DFT (LDA) run on VNi [Amm2] finished: density of states within about 0.2 eV of the Fermi energy = 1.462 states/eV per atom
DFT-PBEsol run on Mo₆CrNb [P4/mmm] finished: density of states within about 0.2 eV of the Fermi energy = 0.589 states/eV per atom
DFT-r2SCAN run on VNi5 [C2/m] finished: density of states within about 0.2 eV of the Fermi energy = 0.986 states/eV per atom
DFT-PBEsol run on V2ReAl [P42/mmc] finished: density of states within about 0.2 eV of the Fermi energy = 0.559 states/eV per atom